Relaxed structures from a DFT study of Al on Si's site next to Mg on Si's site in SiC (P63mc)

They can include metastable forms and reference structures, such as a clean host or a free molecule. Learned potentials proposed many of the starting structures, and made any amorphous part.

A periodic cell (AlC200MgSi198, charge -1, net moment 2 μB), relaxed in DD-r2SCAN (15.1% exact exchange):
400
Lattice="15.3472 0 0 -7.6736 13.291 0 0 0 20.0951" pbc="T T T"
Si -0.001 0 0.002
Si 6.139 0.001 -0.001
Si 12.278 0 0.002
Si -1.535 2.658 0
Si 1.535 2.658 0
Si 4.604 2.659 0
Si 7.673 2.659 0
Si 10.742 2.658 0
Si 3.07 5.317 0
Si 6.139 5.317 0
Si 9.207 5.317 0
Si 4.604 7.975 0.001
Si 7.673 7.975 0.001
Si -6.139 10.632 -0.002
Si 3.069 10.632 -0.002
Si 6.139 10.634 0.004
C 0.001 0 1.883
C 3.073 0.002 1.877
C 6.139 0.001 1.88
C 9.205 0.002 1.877
C 12.276 0 1.883
C -1.535 2.659 1.883
C 1.536 2.659 1.883
C 4.605 2.66 1.883
C 7.672 2.66 1.883
C 10.742 2.659 1.883
C -3.073 5.32 1.876
C 0.003 5.32 1.876
C 3.07 5.318 1.883
C 6.139 5.318 1.884
C 9.207 5.318 1.883
C -4.606 7.976 1.88
C -1.535 7.977 1.878
C 1.536 7.976 1.88
C 4.604 7.976 1.884
C 7.673 7.976 1.884
C -6.139 10.631 1.878
C -3.069 10.633 1.88
C -0.001 10.633 1.88
C 3.069 10.631 1.878
C 6.139 10.635 1.886
Si 0.002 1.77 2.514
Si 3.07 1.772 2.512
Si 6.139 1.773 2.512
Si 9.207 1.772 2.512
Si 12.275 1.77 2.514
Si -1.535 4.438 2.496
Si 1.536 4.431 2.511
Si 4.604 4.431 2.513
Si 7.673 4.431 2.513
Si 10.742 4.431 2.511
Si -3.07 7.092 2.507
Si 0 7.092 2.507
Si 3.07 7.09 2.513
Si 6.139 7.091 2.514
Si 9.207 7.09 2.513
Si -4.604 9.748 2.51
Si -1.535 9.748 2.509
Si 1.534 9.748 2.51
Si 4.604 9.75 2.515
Si 7.673 9.75 2.515
Si -6.133 12.403 2.507
Si -3.069 12.406 2.51
Si -0.001 12.406 2.51
Si 3.063 12.403 2.507
Si 6.139 12.408 2.523
C 0.002 1.773 4.402
C 3.072 1.772 4.399
C 6.139 1.772 4.4
C 9.205 1.772 4.399
C 12.275 1.773 4.402
C 1.536 4.433 4.399
C 4.604 4.432 4.402
C 7.673 4.432 4.402
C 10.741 4.433 4.399
C -1.535 4.455 4.377
C -3.071 7.096 4.393
C 0.001 7.096 4.393
C 3.07 7.091 4.402
C 6.139 7.091 4.403
C 9.207 7.091 4.402
C -4.602 9.747 4.397
C -1.535 9.748 4.398
C 1.532 9.747 4.397
C 4.604 9.751 4.404
C 7.674 9.751 4.404
C -6.125 12.4 4.381
C -3.066 12.405 4.397
C -0.004 12.405 4.397
C 3.055 12.4 4.381
C 6.139 12.412 4.41
Si 6.139 -0.001 5.023
Si -1.535 2.675 4.985
Si 1.537 2.658 5.024
Si 4.605 2.658 5.024
Si 7.673 2.658 5.024
Si 10.74 2.658 5.024
Si -3.073 5.327 5.014
Si 0.003 5.327 5.014
Si 3.07 5.319 5.025
Si 6.139 5.319 5.025
Si 9.207 5.319 5.025
Si -4.605 7.979 5.021
Si -1.535 7.978 5.02
Si 1.535 7.979 5.021
Si 4.604 7.98 5.026
Si 7.673 7.98 5.026
Si -6.135 10.636 5.023
Si -3.069 10.634 5.021
Si -0.001 10.634 5.021
Si 3.065 10.636 5.023
Si 6.139 10.643 5.032
Si -7.655 13.284 5.041
Si -4.6 13.288 5.024
Si 1.53 13.288 5.024
Si 4.585 13.284 5.041
C -1.535 2.929 6.827
C 3.107 0.001 6.907
C 6.139 0 6.906
C 9.171 0.001 6.907
C 1.551 2.657 6.901
C 4.61 2.66 6.906
C 7.667 2.66 6.906
C 10.726 2.657 6.901
C 3.074 5.32 6.909
C 6.139 5.319 6.908
C 9.204 5.32 6.909
C -3.081 5.351 6.891
C 0.011 5.351 6.891
C -4.603 7.978 6.903
C -1.535 7.979 6.903
C 1.533 7.978 6.903
C 4.605 7.978 6.909
C 7.672 7.978 6.909
C -6.123 10.615 6.905
C -3.066 10.632 6.905
C -0.004 10.632 6.905
C 3.054 10.615 6.905
C 6.139 10.643 6.913
C -7.526 13.229 6.866
C 4.456 13.229 6.866
Si 1.557 0.868 7.528
Si 4.616 0.886 7.536
Si 7.662 0.886 7.536
Si 10.72 0.868 7.528
Mg 13.812 0.904 7.549
Si 3.078 3.543 7.539
Si 6.139 3.547 7.537
Si 9.199 3.544 7.539
Si 0.054 3.583 7.55
Si 12.223 3.583 7.55
Si -1.535 6.209 7.534
Si 1.545 6.216 7.539
Si 4.606 6.207 7.537
Si 7.671 6.207 7.537
Si 10.732 6.216 7.539
Si -3.069 8.863 7.534
Si -0.001 8.863 7.534
Si 3.066 8.86 7.536
Si 6.139 8.873 7.536
Si 9.211 8.86 7.536
Si -4.599 11.52 7.532
Si -1.535 11.52 7.534
Si 1.529 11.52 7.532
Si 4.584 11.53 7.528
Si 7.694 11.53 7.528
C 1.545 0.884 9.428
C 4.61 0.887 9.428
C 7.667 0.887 9.428
C 10.732 0.884 9.428
C 3.09 3.544 9.428
C 6.139 3.546 9.427
C 9.187 3.544 9.428
C 0.089 3.598 9.392
C 12.188 3.598 9.392
C -1.535 6.202 9.423
C 1.546 6.222 9.427
C 4.607 6.205 9.427
C 7.671 6.205 9.427
C 10.731 6.222 9.427
C -3.069 8.862 9.426
C -0.001 8.862 9.426
C 3.068 8.86 9.427
C 6.139 8.861 9.427
C 9.209 8.86 9.427
C -4.6 11.518 9.426
C -1.535 11.519 9.426
C 1.53 11.518 9.426
C 4.589 11.5 9.427
C 7.688 11.5 9.427
C 13.812 0.798 9.667
Si 3.074 0.001 10.047
Si 6.139 0 10.048
Si 9.203 0.001 10.047
Al -1.535 2.718 10.039
Si 1.542 2.667 10.039
Si 4.61 2.659 10.048
Si 7.667 2.659 10.048
Si 10.735 2.667 10.039
Si 0.015 5.319 10.038
Si 3.072 5.317 10.045
Si 6.139 5.317 10.046
Si 9.205 5.317 10.045
Si 12.262 5.319 10.038
Si -4.607 7.98 10.048
Si -1.535 7.971 10.044
Si 1.537 7.98 10.048
Si 4.604 7.977 10.046
Si 7.673 7.977 10.046
Si -6.133 10.627 10.046
Si -3.068 10.633 10.046
Si -0.002 10.633 10.046
Si 3.063 10.627 10.046
Si 6.139 10.635 10.042
Si -7.638 13.258 10.072
Si 4.568 13.258 10.072
C 1.535 2.656 11.932
C 4.606 2.657 11.934
C 7.672 2.657 11.934
C 10.742 2.656 11.932
C -3.07 5.316 11.931
C 0 5.316 11.931
C 3.069 5.316 11.932
C 6.139 5.316 11.932
C 9.208 5.316 11.932
C -4.603 7.975 11.933
C -1.535 7.973 11.931
C 1.533 7.975 11.933
C 4.604 7.975 11.932
C 7.674 7.975 11.932
C -6.134 10.629 11.935
C -3.068 10.631 11.933
C -0.002 10.631 11.933
C 3.064 10.629 11.935
C 6.139 10.633 11.932
C -4.6 13.288 11.935
C -1.535 13.289 11.934
C 1.53 13.288 11.935
C 13.812 2.653 12.024
C -7.659 13.281 11.963
C 4.589 13.281 11.963
Si -0.005 1.774 12.572
Si 3.067 1.772 12.559
Si 6.139 1.771 12.561
Si 9.21 1.772 12.559
Si 12.282 1.774 12.572
Si -1.535 4.422 12.568
Si 1.532 4.427 12.557
Si 4.603 4.429 12.558
Si 7.674 4.429 12.558
Si 10.745 4.427 12.557
Si -3.069 7.083 12.557
Si -0.001 7.083 12.557
Si 3.068 7.088 12.558
Si 6.139 7.089 12.558
Si 9.209 7.088 12.558
Si -4.602 9.744 12.561
Si -1.535 9.744 12.558
Si 1.532 9.744 12.561
Si 4.603 9.748 12.559
Si 7.674 9.748 12.559
Si -6.129 12.399 12.572
Si -3.068 12.404 12.561
Si -0.002 12.404 12.561
Si 3.059 12.399 12.573
Si 6.139 12.404 12.566
C 6.139 7.088 14.45
C 0.009 1.767 14.467
C 3.071 1.771 14.452
C 6.139 1.771 14.452
C 9.206 1.771 14.452
C 12.269 1.767 14.467
C -1.535 4.439 14.464
C 1.534 4.429 14.452
C 4.604 4.43 14.45
C 7.673 4.43 14.45
C 10.743 4.429 14.452
C -3.07 7.088 14.45
C 0 7.088 14.45
C 3.069 7.088 14.45
C 9.208 7.088 14.45
C -4.603 9.745 14.452
C -1.535 9.745 14.45
C 1.533 9.745 14.452
C 4.603 9.747 14.451
C 7.674 9.747 14.451
C -6.133 12.4 14.461
C -3.068 12.403 14.452
C -0.002 12.403 14.452
C 3.063 12.4 14.461
C 6.139 12.404 14.458
Si 3.072 0 15.074
Si 6.139 -0.001 15.071
Si 9.206 0 15.074
Si -1.535 2.657 15.068
Si 1.536 2.656 15.075
Si 4.604 2.658 15.07
Si 7.673 2.658 15.07
Si 10.741 2.656 15.075
Si -3.069 5.317 15.073
Si -0.001 5.317 15.073
Si 3.068 5.315 15.069
Si 6.139 5.316 15.07
Si 9.209 5.315 15.069
Si -4.604 7.973 15.07
Si -1.535 7.973 15.069
Si 1.534 7.973 15.07
Si 4.604 7.974 15.07
Si 7.673 7.974 15.07
Si -6.138 10.63 15.074
Si -3.069 10.632 15.071
Si -0.001 10.632 15.071
Si 3.068 10.63 15.074
Si 6.139 10.633 15.072
Si -7.671 13.289 15.077
Si 4.601 13.289 15.077
C 3.07 0 16.958
C 6.139 0 16.955
C 9.207 0 16.958
C -1.535 2.658 16.957
C 1.537 2.659 16.96
C 4.604 2.659 16.956
C 7.673 2.659 16.956
C 10.74 2.659 16.96
C 0.002 5.317 16.958
C 3.07 5.316 16.955
C 6.139 5.317 16.955
C 9.207 5.316 16.955
C 12.276 5.317 16.958
C -4.605 7.974 16.955
C -1.535 7.974 16.954
C 1.535 7.974 16.955
C 4.604 7.974 16.955
C 7.673 7.974 16.955
C -6.139 10.631 16.958
C -3.069 10.632 16.955
C -0.001 10.632 16.955
C 3.069 10.631 16.958
C 6.139 10.631 16.957
C -7.673 13.288 16.961
C 4.603 13.288 16.961
Si 1.534 0.886 17.586
Si 4.605 0.887 17.584
Si 7.673 0.887 17.584
Si 10.743 0.886 17.586
Si 13.812 0.886 17.585
Si 0 3.543 17.584
Si 3.07 3.545 17.585
Si 6.139 3.545 17.583
Si 9.207 3.545 17.585
Si 12.278 3.543 17.584
Si -1.535 6.202 17.582
Si 1.536 6.202 17.583
Si 4.604 6.202 17.583
Si 7.673 6.202 17.583
Si 10.742 6.202 17.583
Si -3.07 8.86 17.582
Si 0 8.86 17.582
Si 3.069 8.859 17.583
Si 6.139 8.86 17.585
Si 9.208 8.859 17.583
Si -4.604 11.518 17.584
Si -1.535 11.519 17.583
Si 1.534 11.518 17.584
Si 4.604 11.518 17.586
Si 7.673 11.518 17.586
C 1.535 0.886 19.475
C 4.605 0.888 19.472
C 7.672 0.888 19.472
C 10.742 0.886 19.475
C 13.812 0.886 19.475
C 0 3.544 19.474
C 3.07 3.545 19.475
C 6.139 3.546 19.473
C 9.207 3.545 19.475
C 12.277 3.544 19.474
C -1.535 6.203 19.472
C 1.536 6.203 19.472
C 4.605 6.203 19.474
C 7.673 6.203 19.474
C 10.741 6.203 19.472
C -3.07 8.861 19.471
C 0 8.861 19.471
C 3.07 8.86 19.472
C 6.139 8.861 19.475
C 9.207 8.86 19.472
C -4.604 11.519 19.472
C -1.535 11.52 19.472
C 1.534 11.519 19.472
C 4.604 11.518 19.475
C 7.673 11.518 19.475
Si 3.071 0.001 20.093
Si 9.207 0.001 20.093
Si 0.002 5.317 20.09
Si 12.276 5.317 20.09
Si -4.606 7.975 20.093
Si -1.535 7.975 20.091
Si 1.536 7.975 20.093
Si -3.07 10.633 20.093
Si 0 10.633 20.093

A periodic cell (AlC200MgSi198, charge -2, net moment 1 μB), relaxed in DD-r2SCAN (15.1% exact exchange):
400
Lattice="15.3472 0 0 -7.6736 13.291 0 0 0 20.0951" pbc="T T T"
Si -0.001 0.001 0.003
Si 3.07 0.001 -0.002
Si 6.139 0.001 -0.001
Si 9.207 0.001 -0.002
Si 12.278 0.001 0.003
Si -1.535 2.659 0.002
Si 1.534 2.659 0.002
Si 4.604 2.66 0
Si 7.673 2.66 0
Si 10.743 2.659 0.002
Si -3.071 5.317 -0.002
Si 0.001 5.317 -0.002
Si 3.07 5.318 0.001
Si 6.139 5.318 0.001
Si 9.207 5.318 0.001
Si -4.605 7.975 -0.001
Si 1.536 7.975 -0.001
Si 4.604 7.975 0.001
Si 7.673 7.975 0.001
Si -6.14 10.632 -0.001
Si -3.07 10.633 -0.002
Si 0 10.633 -0.002
Si 3.07 10.632 -0.001
Si 6.139 10.633 0.003
C 0 0.001 1.883
C 3.072 0.001 1.877
C 6.139 0.001 1.88
C 9.205 0.001 1.877
C 12.277 0.001 1.883
C -1.535 2.661 1.881
C 1.535 2.66 1.882
C 4.605 2.66 1.881
C 7.672 2.66 1.881
C 10.743 2.66 1.882
C -3.072 5.32 1.877
C 0.002 5.32 1.877
C 3.07 5.319 1.883
C 6.139 5.318 1.884
C 9.207 5.319 1.883
C -4.606 7.977 1.88
C -1.535 7.978 1.877
C 1.536 7.977 1.88
C 4.604 7.976 1.884
C 7.673 7.976 1.884
C -6.139 10.632 1.879
C -3.07 10.634 1.88
C 0 10.634 1.88
C 3.069 10.632 1.879
C 6.139 10.634 1.884
Si -0.003 1.775 2.521
Si 3.07 1.773 2.512
Si 6.139 1.773 2.513
Si 9.208 1.773 2.512
Si 12.28 1.775 2.521
Si -1.535 4.435 2.51
Si 1.534 4.432 2.514
Si 4.604 4.432 2.515
Si 7.674 4.432 2.515
Si 10.743 4.432 2.514
Si -3.07 7.092 2.509
Si 0 7.092 2.509
Si 3.069 7.09 2.514
Si 6.139 7.09 2.515
Si 9.208 7.09 2.514
Si -4.605 9.748 2.511
Si -1.535 9.748 2.511
Si 1.535 9.748 2.511
Si 4.604 9.75 2.515
Si 7.673 9.75 2.515
Si -6.136 12.405 2.509
Si -3.07 12.407 2.511
Si 0 12.407 2.511
Si 3.066 12.405 2.509
Si 6.139 12.408 2.52
C -0.002 1.776 4.403
C 3.073 1.772 4.394
C 6.139 1.773 4.399
C 9.204 1.772 4.394
C 12.279 1.776 4.403
C -1.535 4.446 4.384
C 1.535 4.434 4.397
C 4.604 4.432 4.402
C 7.673 4.432 4.402
C 10.742 4.434 4.397
C -3.071 7.099 4.391
C 0.001 7.099 4.391
C 3.069 7.091 4.402
C 6.139 7.091 4.403
C 9.208 7.091 4.402
C -4.603 9.749 4.397
C 1.533 9.749 4.397
C 4.603 9.75 4.403
C 7.674 9.75 4.403
C -1.535 9.751 4.397
C -6.128 12.402 4.384
C -3.067 12.406 4.398
C -0.003 12.406 4.398
C 3.058 12.402 4.384
C 6.139 12.409 4.402
Si 3.071 0 5.024
Si 6.139 0.001 5.024
Si 9.206 0 5.024
Si -1.535 2.68 5.049
Si 1.535 2.656 5.024
Si 4.603 2.658 5.025
Si 7.674 2.658 5.025
Si 10.742 2.656 5.024
Si -3.068 5.327 5.019
Si -0.002 5.327 5.019
Si 3.066 5.317 5.028
Si 6.139 5.318 5.026
Si 9.211 5.317 5.028
Si -4.603 7.979 5.023
Si -1.535 7.978 5.021
Si 1.533 7.979 5.023
Si 4.603 7.979 5.027
Si 7.674 7.979 5.027
Si -6.136 10.637 5.024
Si -3.069 10.635 5.022
Si -0.001 10.635 5.022
Si 3.066 10.637 5.024
Si 6.139 10.642 5.03
Si -7.661 13.29 5.032
Si 4.591 13.29 5.032
C 3.088 0.001 6.906
C 6.139 0.001 6.906
C 9.189 0.001 6.906
C 1.546 2.654 6.889
C 4.608 2.66 6.905
C 7.67 2.66 6.905
C 10.731 2.654 6.889
C -1.535 2.765 6.897
C -3.08 5.349 6.885
C 0.01 5.349 6.885
C 3.07 5.319 6.909
C 6.139 5.319 6.908
C 9.207 5.319 6.909
C -4.606 7.981 6.904
C -1.535 7.983 6.902
C 1.536 7.981 6.904
C 4.604 7.977 6.909
C 7.673 7.977 6.909
C -6.13 10.623 6.905
C -3.067 10.634 6.905
C -0.003 10.634 6.905
C 3.06 10.623 6.905
C 6.139 10.638 6.911
C -7.595 13.251 6.873
C 4.525 13.251 6.873
Si 1.536 0.879 7.525
Si 4.608 0.887 7.535
Si 7.669 0.887 7.535
Si 10.741 0.879 7.525
Al 13.812 0.899 7.5
Si 3.067 3.54 7.54
Si 6.139 3.544 7.536
Si 9.21 3.54 7.54
Si 0.019 3.574 7.534
Si 12.258 3.574 7.534
Si -1.535 6.202 7.528
Si 1.533 6.211 7.538
Si 4.603 6.204 7.537
Si 7.674 6.204 7.537
Si 10.744 6.211 7.538
Si -3.069 8.862 7.534
Si -0.001 8.862 7.534
Si 3.065 8.863 7.535
Si 6.139 8.869 7.536
Si 9.212 8.863 7.535
Si -4.602 11.522 7.533
Si -1.535 11.521 7.534
Si 1.532 11.522 7.533
Si 4.59 11.532 7.527
Si 7.687 11.532 7.527
C 0.174 3.637 9.345
C 12.103 3.637 9.345
C 13.812 0.624 9.44
C 1.543 0.887 9.426
C 4.61 0.886 9.427
C 7.668 0.886 9.427
C 10.734 0.887 9.426
C 3.109 3.542 9.428
C 6.139 3.546 9.426
C 9.168 3.542 9.428
C -1.535 6.201 9.418
C 1.551 6.236 9.427
C 4.607 6.207 9.427
C 7.67 6.207 9.427
C 10.726 6.236 9.427
C -3.069 8.864 9.425
C -0.001 8.864 9.425
C 3.071 8.866 9.426
C 6.139 8.862 9.427
C 9.207 8.866 9.426
C -4.599 11.52 9.426
C -1.535 11.52 9.426
C 1.529 11.52 9.426
C 4.588 11.498 9.426
C 7.689 11.498 9.426
Si 3.07 0.005 10.045
Si 6.139 0 10.046
Si 9.207 0.005 10.045
Mg -1.535 2.693 10
Si 1.543 2.681 10.027
Si 4.614 2.66 10.046
Si 7.663 2.66 10.046
Si 10.734 2.681 10.027
Si 0.02 5.306 10.025
Si 3.069 5.316 10.04
Si 6.139 5.318 10.044
Si 9.208 5.316 10.04
Si 12.257 5.306 10.025
Si -4.609 7.983 10.046
Si -1.535 7.964 10.04
Si 1.539 7.983 10.046
Si 4.604 7.978 10.044
Si 7.673 7.978 10.044
Si -6.131 10.629 10.048
Si -3.068 10.632 10.045
Si -0.002 10.632 10.045
Si 3.061 10.629 10.048
Si 6.139 10.637 10.042
Si -7.641 13.267 10.08
Si 4.571 13.267 10.08
C 1.536 2.656 11.931
C 4.607 2.656 11.935
C 7.67 2.656 11.935
C 10.741 2.656 11.931
C -0.001 5.311 11.927
C 3.069 5.316 11.93
C 6.139 5.316 11.931
C 9.208 5.316 11.93
C 12.278 5.311 11.927
C -4.603 7.975 11.934
C -1.535 7.971 11.929
C 1.533 7.975 11.934
C 4.603 7.976 11.932
C 7.674 7.976 11.932
C -6.133 10.63 11.936
C -3.068 10.631 11.932
C -0.002 10.631 11.932
C 3.063 10.63 11.936
C 6.139 10.634 11.933
C -4.6 13.289 11.935
C -1.535 13.289 11.933
C 1.53 13.289 11.935
C -7.657 13.282 11.962
C 4.587 13.282 11.962
C 13.812 2.637 12.097
Si -0.011 1.778 12.578
Si 3.064 1.775 12.556
Si 6.139 1.772 12.561
Si 9.214 1.775 12.556
Si 12.288 1.778 12.578
Si -1.535 4.401 12.562
Si 1.528 4.424 12.552
Si 4.602 4.429 12.555
Si 7.675 4.429 12.555
Si 10.749 4.424 12.552
Si -3.068 7.076 12.552
Si -0.002 7.076 12.552
Si 3.067 7.086 12.555
Si 6.139 7.089 12.556
Si 9.21 7.086 12.555
Si -4.602 9.743 12.56
Si -1.535 9.741 12.556
Si 1.532 9.743 12.56
Si 4.603 9.749 12.557
Si 7.674 9.749 12.557
Si -6.133 12.403 12.572
Si -3.069 12.404 12.559
Si -0.001 12.404 12.559
Si 3.063 12.403 12.572
Si 6.139 12.41 12.564
C 4.604 4.43 14.45
C 7.673 4.43 14.45
C -3.07 7.088 14.449
C 0 7.088 14.449
C 3.069 7.088 14.449
C 6.139 7.088 14.449
C 9.208 7.088 14.449
C -1.535 9.745 14.45
C 0.019 1.761 14.48
C 3.073 1.77 14.453
C 6.139 1.77 14.453
C 9.204 1.77 14.453
C 12.258 1.761 14.48
C -1.535 4.444 14.469
C 1.534 4.428 14.452
C 10.743 4.428 14.452
C -4.603 9.745 14.453
C 1.533 9.745 14.453
C 4.603 9.747 14.451
C 7.674 9.747 14.451
C -6.132 12.399 14.462
C -3.068 12.403 14.452
C -0.002 12.403 14.452
C 3.062 12.399 14.462
C 6.139 12.405 14.46
Si 0.005 -0.001 15.08
Si 3.071 0 15.072
Si 6.139 -0.001 15.07
Si 9.206 0 15.072
Si 12.272 -0.001 15.08
Si 1.537 2.654 15.077
Si 4.604 2.657 15.069
Si 7.674 2.657 15.069
Si 10.74 2.654 15.077
Si 13.812 2.655 15.056
Si -3.067 5.315 15.072
Si -0.003 5.315 15.072
Si 3.066 5.314 15.067
Si 6.139 5.315 15.067
Si 9.211 5.314 15.067
Si -4.602 7.972 15.067
Si -1.535 7.971 15.066
Si 1.533 7.972 15.067
Si 4.603 7.974 15.068
Si 7.674 7.974 15.068
Si -6.137 10.63 15.073
Si -3.069 10.631 15.069
Si -0.001 10.631 15.069
Si 3.067 10.63 15.073
Si 6.139 10.635 15.071
C 3.071 0 16.958
C 6.139 0 16.956
C 9.207 0 16.958
C -1.535 2.657 16.955
C 1.539 2.66 16.963
C 4.605 2.659 16.956
C 7.673 2.659 16.956
C 10.738 2.66 16.963
C 0.003 5.317 16.96
C 3.07 5.317 16.955
C 6.139 5.317 16.954
C 9.207 5.317 16.955
C 12.275 5.317 16.96
C -4.605 7.973 16.954
C -1.535 7.974 16.953
C 1.535 7.973 16.954
C 4.604 7.974 16.954
C 7.673 7.974 16.954
C -3.069 10.632 16.955
C -0.001 10.632 16.955
C 3.069 10.63 16.958
C 6.139 10.631 16.958
C 9.208 10.63 16.958
C 4.603 13.286 16.965
C 7.674 13.286 16.965
Si 1.534 0.887 17.586
Si 4.604 0.887 17.583
Si 7.673 0.887 17.583
Si 10.743 0.887 17.586
Si 13.812 0.887 17.585
Si -0.002 3.543 17.583
Si 3.07 3.545 17.586
Si 6.139 3.545 17.583
Si 9.207 3.545 17.586
Si 12.279 3.543 17.583
Si -1.535 6.2 17.582
Si 1.535 6.201 17.583
Si 4.604 6.202 17.582
Si 7.673 6.202 17.582
Si 10.742 6.201 17.583
Si -3.07 8.859 17.581
Si 0 8.859 17.581
Si 3.069 8.859 17.583
Si 6.139 8.86 17.583
Si 9.208 8.859 17.583
Si -4.604 11.518 17.583
Si -1.535 11.519 17.582
Si 1.534 11.518 17.583
Si 4.604 11.518 17.588
Si 7.673 11.518 17.588
C 1.535 0.886 19.475
C 4.605 0.888 19.472
C 7.672 0.888 19.472
C 10.742 0.886 19.475
C 13.812 0.886 19.475
C 0 3.545 19.474
C 3.071 3.546 19.476
C 6.139 3.546 19.473
C 9.207 3.546 19.476
C 12.277 3.545 19.474
C -1.535 6.203 19.472
C 1.536 6.204 19.473
C 4.605 6.203 19.473
C 7.673 6.203 19.473
C 10.741 6.204 19.473
C -3.07 8.861 19.471
C 0 8.861 19.471
C 3.07 8.86 19.472
C 6.139 8.861 19.474
C 9.207 8.86 19.472
C -4.604 11.519 19.472
C -1.535 11.52 19.472
C 1.534 11.519 19.472
C 4.604 11.518 19.477
C 7.673 11.518 19.477
Si -1.535 7.975 20.092
